crystal, symmetry, theory, result
Rb2S2SeTi, #2, r²SCAN+rVV10 shifted to the HSE06 gap, refractive index at long wavelengths 2.05; electronic permittivity 4.21; refractive index at 589 nm 2.20; birefringence at long wavelengths 0.246; birefringence at 589 nm 0.309; onset of direct absorption at 1 per μm 2.44 eV
As2CaNi, #119, DFT (r2SCAN), volume 19.3 Å³/atom
Al3Fe2La3, #12, DFT (r2SCAN), magnetisation 0.23 T; spin polarisation at Fermi level -22 %
CaCd4Mg, #12, DFT (r2SCAN), states at the Fermi level per eV per atom of its element (Ca 3d) 0.70; states at the Fermi level per eV per atom of its element (Cd 4d) 0.006